crystal, symmetry, functional, result
Nb2FeSi2, Immm, r2SCAN, Fe local moment 1.90 μB
Ba2CeReO6, C2/m, r²SCAN+U, mh* normal to the bc plane 0.66 m_0; hole effective mass along c 1.3 m_0; hole effective mass along the b axis 1.3 m_0
Sr2Bi2O2S3, C2/m, r2SCAN, stiffness matrix element C44 16.7 GPa; stiffness matrix element C55 31.4 GPa; stiffness matrix element C66 20.7 GPa; stiffness matrix element C15 5.6 GPa; stiffness matrix element C25 10.2 GPa; stiffness matrix element C35 12.7 GPa
Sr2ZnSe3, Pnma, HSE06, calculated min. direct gap 2.89 eV; calculated band gap in the presence of spin-orbit coupling 2.80 eV